Calculated properties

An In atom (bonded to 4 O at 2.01 to 2.11 Å) in low-density amorphous InGaZnO4 (5.24 g/cm³) (melt-quench model no. 4, without defects) was studied in r2SCAN with semicore states (remark: such values missed their lab check, which had only other elements; a learned potential made the glass; the sign means little, as η is near 1), where its QCC C_Q for In-115 equals 319 MHz.